GW (G0W0 from HSE06) run on trigonal W2CrSe4Te2 (space group P3m1), under uniaxial strain of -1.2% in the [0001] direction (remark: not the ground state; doubtful: the differences between the cells may be largely numerical noise or rounding) finished: calculated E_gap = 0.88 eV
LDA run on Heusler MnRu2Sb finished: calculated E_gap = 0.00 eV
HSE06 run on BaO2 (space group C2/m) finished: calculated E_gap = 3.82 eV
GW (G0W0 from HSE06) run on tetragonal Ba4PbO5 (space group I4), (001) in-plane biaxial strain of +3%, no out-of-plane cell relaxation finished: calculated E_gap = 3.96 eV
HSE06 run on cubic VRu2Zn (space group Fm-3m), P = 10 GPa finished: calculated E_gap = 0.00 eV
r²SCAN run on α-CdSO4 (space group Pmn21), at 2 GPa finished: calculated E_gap = 4.07 eV
HISS run on YAlF6 (space group Fm-3m), +1.5% biaxial strain in the (001) plane finished: calculated E_gap = 10.53 eV
mTASK run on trigonal Cu3Ga3S3Te2Se (space group P31m) finished: calculated E_gap = 0.00 eV